With r²SCAN, we obtain for an O atom (neighbours Zn at 1.90 Å (which has 3 O), Zn at 1.97 Å (4 O), Ga at 2.07 Å (4 O), Zn at 2.11 Å (4 O); 2.58 Å from the defect) at an O vacancy (charge +1; the missing O was bonded to 1 Ga and 3 Zn; nearest metals Ga at 2.0 Å, Zn at 2.1 Å, Zn at 2.3 Å, Zn at 2.4 Å and Zn at 3.5 Å) in amorphous Ga-Zn-O with Ga:Zn = 1:2 (remark: not checked against measurements; a learned potential made the glass; this form is never the stable one in HSE06) an isotropic ¹⁷O hyperfine coupling of -95.0 MHz, a principal ¹⁷O hyperfine value (smallest in size) of -86.0 MHz, a principal ¹⁷O hyperfine value (middle in size) of -86.0 MHz and a principal ¹⁷O hyperfine value (largest in size) of -114 MHz.
Calculations on tricarbonyl(2,3-dimethylbutadiene)ruthenium adsorbed on a full inhibitor layer of 3-hexyne (bound by hexyne → C6H9* + ½ H2; 2.7 per nm²) on bare Cu(111) surface (slab cell with a surface area of 1.48 nm²) with transition-state theory on r²SCAN+rVV10 (remark: not checked against measurements; with estimated vibrations) yield a log10 of the rate constant of molecular desorption in s⁻¹ (150 °C) of 12.2.
With LAK + Landauer transport, we obtain for interstitial C at the Σ3 (112)[1-10] symmetric tilt grain boundary in CsCl-type RuAl (4.59 solute atoms per nm²) (remark: the same calculation in r2SCAN missed its lab check on pure metals' clean boundaries) a specific resistance added to the clean boundary's of 1.35 fΩ m², a specific resistance of 2.04 fΩ m², a mean electron reflection probability of 73.6 % and a Landauer conductance per area of 0.3601 ×10¹⁵ S/m².
With optB88-vdW//rev-vdW-DF2, we obtain for loss of one Cl atom from adsorbed SiClI3 to the surface, forming SiI3* and Cl*, on Si-terminated NiSi2(111) (remark: the same calculation in rev-vdW-DF2 missed its lab check; a lower path, on which other bonds change too, may exist) an activation barrier from the adsorbed reactant of 0.71 eV and an energy of the transition state relative to the gas-phase reactant of -0.14 eV.